DFT results

an N vacancy near the interface of pseudomorphic Al0.25Ga0.75N on GaN(0001), 3.6 Å into the GaN from interface 2, the N face, (000-1), of GaN against Al0.25Ga0.75N, at a site bonded to 4 Ga
functional: HSE06 hybrid DFT
remark: one site in one model; a metastable level; this method missed its lab check
vertical charge transition level above the GaN VBM (charge +3 → +2): 1.49 eV
reorganization energy in the final charge state, q = +3 → +2: 0.96 eV
vertical charge transition level above the GaN VBM (charge +2 → +3): -0.34 eV
reorganization energy in the final charge state, q = +2 → +3: 0.87 eV
ΔQ (+3/+2): 4.0 amu^½ Å

oxygen vacancy near the interface of (0001)-oriented GaN with Al₂O₃, interface 1: amorphous Al₂O₃ on the (0001) Ga-terminated face of GaN, site 0.8 Å into the Al₂O₃, bonded to 2 Al + 1 Ga
functional: HSE06 hybrid DFT
remark: one site in one model; a metastable level; this method missed its lab check; includes rebonding
vertical charge transition level above the GaN VBM (charge +1 → 0): 3.23 eV
reorganization energy in the final charge state, q = +1 → 0: 1.42 eV
vertical charge transition level above the GaN VBM (charge 0 → +1): 0.21 eV
reorganization energy in the final charge state, q = 0 → +1: 1.61 eV
ΔQ (+1/0): 6.3 amu^½ Å